First-principles data

With PET-OMat-S (machine-learned potential), we obtain for MnCu7Sb4 (space group Amm2) (remark: without LO-TO splitting) a top zone-centre optical mode of 227 cm⁻¹.
Calculations on Be3CS (space group P3m1) (-2.4% biaxial strain in the (0001) plane) with PBE+D3(BJ) (remark: without LO-TO splitting) yield a top zone-centre optical mode of 765 cm⁻¹.
Calculations on ScAlN2 (space group R-3m) (+3% uniaxial strain along [11-20], other dimensions held) with DFT-PBEsol (remark: without LO-TO splitting) yield a top zone-centre optical mode of 658 cm⁻¹.
With MACE-MPA-0 (machine-learned potential), we obtain for InScO3 (space group P3m1) (remark: without LO-TO splitting) a top zone-centre optical mode of 542 cm⁻¹.